DFT results

crystal  space group  system  functional  remark  result
CsNbF6  R-3  (11-20) surface, 4.0 Å film  DFT-PBEsol  -  mean distance to the nearest neighbour 2.027 Å; distance between the film's outermost nuclei 2.654 Å; shortest distance between two atoms 1.902 Å
ZnSnO<sub>3</sub> (001) surface  C2/m, monoclinic  15.3 Å thick  DFT-r2SCAN  -  ionization energy 8.03 eV
MgZnGe<sub>2</sub>O<sub>6</sub>  R3, rhombohedral  -  MACE-MPA-0 (machine-learned potential)  -  bulk modulus 159 GPa
PbSiC<sub>2</sub> (11-20) surface  P3m1, trigonal  6.8 Å thick  rSCAN  doubtful: it includes the strain energy of another functional's geometry  surface energy 1.17 J/m²